Crystal	Space group	Case	Theory	Remark	Result
rhombohedral lithium hexachlorohafnate (Li<sub>2</sub>HfCl<sub>6</sub>)	#148	-3% uniaxial strain along [11-20], other dimensions held	r²SCAN+rVV10	-	energy difference ΔE with respect to the unstrained lattice 3.542 meV per atom; tension-positive uniaxial stress -1.785 GPa
YCu4Zn2	I4/mmm	+2.25% biaxial strain in the (001) plane	r2SCAN meta-GGA	doubtful: two programs disagree under PBEsol	energy difference ΔE with respect to the unstrained lattice 10.03 meV per atom
monoclinic K<sub>2</sub>YBiS<sub>4</sub>	#10	+2.25% uniaxial strain along [100]	r²SCAN+D3(BJ)	-	energy difference ΔE with respect to the unstrained lattice 3.149 meV per atom; tension-positive uniaxial stress 1.735 GPa
orthorhombic Ba<sub>2</sub>SrO<sub>3</sub>	#71	-3% uniaxial strain along [010]	rigid-ion Morse (force field)	-	energy difference ΔE with respect to the unstrained lattice 8.543 meV per atom; tension-positive uniaxial stress -4.956 GPa